First-principles data

natroxalate (Na$_{2}$C$_{2}$O$_{4}$); DFT-r2SCAN; elastic constant (C44): 22.2 GPa; elastic constant (C55): 17.0 GPa; elastic constant (C66): 17.5 GPa; elastic constant (C15): 2.3 GPa; elastic constant (C25): 2.9 GPa; elastic constant (C35): 14.5 GPa
K3CaIr2O9 (space group P63/mmc), 193Ir Mössbauer spectrum; DFT-r2SCAN; isomer shift against Ir metal (Ir): 1.31 mm/s
C13H18N8 (space group P-1); r2SCAN+rVV10; nearest neighbours (H–N): 1.00 Å; nearest neighbours (C–H): 1.08 Å; nearest neighbours (C–N): 1.29 Å
TaMoNi$_{14}$ (space group P4/mmm); DFT-r2SCAN; mean Bader charge (Ta): 1.37 e; mean Bader charge (Mo): 0.80 e; mean Bader charge (Ni): -0.15 e
Ba3Mg2In7 (space group R-3m); DFT-r2SCAN; elastic constant (C11): 69.3 GPa; elastic constant (C12): 19.8 GPa; elastic constant (C13): 24.0 GPa; elastic constant (C33): 70.3 GPa; elastic constant (C44): 26.3 GPa; elastic constant (C14): -1.5 GPa
Y$_{2}$Pd$_{5}$Cu$_{5}$ (space group Pmmm); DFT-r2SCAN; formation energy: -0.45 eV/atom
AuSO$_{4}$ (space group P-1); r2SCAN+rVV10; bulk modulus: 26 GPa
BaScSe2F (space group P4/mmm); DFT-r2SCAN; electron density of states mass: 0.57 m_e; effective density of conduction states at 300 K: 1.1e+19 per cm³; distance to the next conduction band: 0.70 eV; hole mass: 0.47 m_e; hole density of states mass: 0.56 m_e; effective density of valence states at 300 K: 1.1e+19 per cm³
CoNi$_{6}$Rh$_{2}$ (space group C2/m); DFT-r2SCAN; bulk modulus: 224 GPa
Sc$_{6}$Co$_{5}$Rh (space group Cmmm); DFT-r2SCAN; volume: 15.7 Å³/atom
Sc$_{3}$Pt$_{4}$Sn$_{4}$ (space group Immm); DFT-r2SCAN; electrons per atom (filled shells, Sn 5p): 3.0; band centre from the Fermi level (filled shells, Sn 5p): -3.48 eV
C$_{12}$H$_{16}$FNO$_{5}$ (space group P2$_{1}$); r2SCAN+rVV10; volume: 8.4 Å³/atom
RaB2H6 (space group R3m); r2SCAN+rVV10; mean Bader basin volume (Ra): 30.9 Å³; mean Bader basin volume (B): 5.2 Å³; mean Bader basin volume (H): 10.4 Å³
Ba$_{5}$Ag$_{2}$In (space group I4/mcm); DFT-r2SCAN; mean Bader charge (Ba): 0.96 e; mean Bader charge (Ag): -1.29 e; mean Bader charge (In): -2.14 e
EuPtGe$_{3}$ (space group I4mm); DFT-r2SCAN; electrons per atom (filled shells, Eu 5d): 1.7; band centre from the Fermi level (filled shells, Eu 5d): -3.97 eV; electrons per atom (filled shells, Eu 4f): 6.8; band centre from the Fermi level (filled shells, Eu 4f): -0.46 eV; electrons per atom (filled shells, Pt 5d): 8.9; band centre from the Fermi level (filled shells, Pt 5d): -4.30 eV
Sr$_{2}$Ca$_{3}$Pt$_{2}$ (space group C2/m); DFT-r2SCAN; shear modulus: 15.3 GPa; Young's modulus: 39.3 GPa; Poisson ratio: 0.28; density: 5.19 g/cm³; hydrostatic bulk modulus: 28.4 GPa; universal anisotropy index: 1.4